| compound | space group | functional | lattice thermal conductivity at 300 K from the Slack model [W m⁻¹ K⁻¹] | measured |
|---|---|---|---|---|
| scandium aluminate perovskite | - | Slack's formula on r²SCAN's elastic constants | 20.0 | - |
| cobalt oxyhydroxide | Pbcn | Slack's formula on r²SCAN+rVV10's elastic constants | 28.5 | - |
| PdBe2Br6 | C2/m | Slack's formula on optB86b-vdW's elastic constants | 0.4 | - |
| AgBaAs | P63/mmc | Slack's formula on r²SCAN's elastic constants | 7.5 | - |
| monoclinic ZrO2 | P21/c | Slack's formula on r²SCAN's elastic constants | 11.9 | thermal conductivity = 7.1 W/(m K) (monoclinic, ceramic, 298 K) |
| lithium borocarbide | P63/mmc | Slack's formula on r²SCAN's elastic constants | 86.3 | - |
| Cu2GeSb2S6 | I-42m | Slack's formula on optB86b-vdW's elastic constants | 0.7 | - |
| yttrium scandate | R3c | Slack's formula on r²SCAN's elastic constants | 12.5 | YScO3 (cubic sesquioxide, Ia-3): thermal conductivity = 4.1 W/(m K) (single crystal, undoped) |
| AlGaCu2S4 | I-42m | Slack's formula on r²SCAN's elastic constants | 5.2 | - |
| chalcopyrite zinc tin nitride | I-42d | Slack's formula on r²SCAN+rVV10's elastic constants | 8.6 | - |
| Zn2SnSiN4 | Pc | Slack's formula on r²SCAN+rVV10's elastic constants | 10.4 | - |